Calculated properties

dried non-crystalline SiO<sub>2</sub> with strained, surface-exposed Si and free OH at an areal density of 1.4 nm⁻², C atom (bonded to 2 H, C and Ru, and to Si of the surface) of intact adsorbed (2,4-dimethylpentadienyl)(ethylcyclopentadienyl)ruthenium, adsorption density 0.69 nm⁻²
functional: r2SCAN+rVV10
remark: one small patch, and a learned potential made the glass; the surface is metastable, as it has a lower form
shortest bond length C-H: 1.09 Å
longest bond length C-H: 1.15 Å
bond length C-C: 1.46 Å
bond length C-Ru: 2.32 Å
bond length C-Si (to the surface): 1.96 Å
height above the adsorbate-free surface's top heavy atom: 0.3 Å